Computed values

## gas-phase reaction BH2(OMe) → BH3 + HCHO
ωB97M-V results
remark: not checked against measurements; the saddle lies below the separated products
activation enthalpy at 298 K (one step): 235.2 kJ/mol
Gibbs energy of activation at 298 K and 1 bar (one step): 232 kJ/mol
Gibbs energy of activation at 500 K and 1 bar (one step): 229 kJ/mol
Gibbs energy of activation at 700 K and 1 bar (one step): 227 kJ/mol
activation entropy at 298 K and 1 bar (one step): 11 J/(mol K)

## gas-phase ligand exchange between SiCl$_4$ and SiH$_3$N(CH$_3$)$_2$ to form SiCl$_3$N(CH$_3$)$_2$ and SiH$_3$Cl
ωB97M-V//ωB97X-D3(BJ) results
remark: not checked against measurements; part of the path wasn't followed, so the barrier may be higher
activation enthalpy at 298 K (from separated reactants, singlet path): 65.3 kJ/mol

## the gas-phase protolysis WO2Cl2 + HI → WO2ClI + HCl
ωB97M-V//ωB97X-D3(BJ) results
remark: this method missed its lab check on activation energies
activation enthalpy at 298 K (from separated reactants, singlet path): 65.6 kJ/mol

## gas-phase reaction Al(N(CH3)2)(C2H5)2 → AlH(C2H5)2 + CH3NCH2
r2SCAN+rVV10//PBE0-D3(BJ) results
remark: the same calculation in ωB97M-V missed its lab check on main-group barriers; the saddle lies below the separated products
activation enthalpy at 298 K (one step): 140.8 kJ/mol

## Cu + SiCl$_4$ product channel of the gas-phase CuCl + SiCl$_3$ reaction
r2SCAN-D4//ωB97X-D3(BJ) results
remark: the same calculation in ωB97M-V missed its lab check on activation energies; the saddle lies below the separated products
activation enthalpy at 298 K (from separated reactants, doublet path): -81.8 kJ/mol

## the gas-phase reaction Nb(OiPr)5 + NH3 → Nb(NH2)(OiPr)4 + iPrOH
ωB97M(2)//PBE0-D3(BJ) results
remark: not checked against measurements; the saddle lies below the separated products; the barrier from the reactants' complex may be much higher
activation enthalpy at 298 K (one step, from separated reactants): 14.7 kJ/mol

## gas-phase reaction AlH2(Me-amd) → AlH2(CH3) + CH3NCNCH3, Me-amd: N,N'-dimethylacetamidinate
ωB97M-V//PBE0-D3(BJ) results
remark: this method missed its lab check on main-group barriers; the saddle lies below the separated products; a bond opens before this saddle, over an unknown barrier
activation enthalpy at 298 K (one step): 255.0 kJ/mol

## gas-phase reaction Pb(OEt)2 → PbH(OEt) + MeCHO
PBE0-D3(BJ) results
remark: not checked against measurements; the saddle lies below the separated products
activation enthalpy at 298 K (one step): 101.7 kJ/mol
activation entropy at 298 K and 1 bar (one step): -8 J/(mol K)